- theta-Al2O3 (C2/m), vacancy of Al next to a vacancy of O, charge 0, spin 1/2, on the Al site with 4 O at a mean 1.77 Å and the O site with 3 Al at a mean 1.83 Å, about Cs symmetry, nucleus: Al with 4 O at 1.73 to 1.80 Å, 3.37 Å from the atom with the most spin, mean of 2 alike: HSE06 (remark: the isotropic part lacks core polarization) aluminum-27 A-tensor principal value closest to zero 0.45 MHz, principal ²⁷Al hyperfine coupling of second-largest magnitude -0.95 MHz, largest-magnitude principal value of the ²⁷Al hyperfine tensor -1.03 MHz
- Sn + Ir system (two neutral atoms in free space), lowest electronic state found, head-on collision, by centre-of-mass energy: scalar-relativistic LDA (remark: not checked against measurements; lacks spin-orbit coupling, which matters here) distance of closest approach at 1 eV 1.843 Å, distance of closest approach at 3 eV 1.794 Å, distance of closest approach at 10 eV 1.672 Å, distance of closest approach at 30 eV 1.491 Å, distance of closest approach at 100 eV 1.242 Å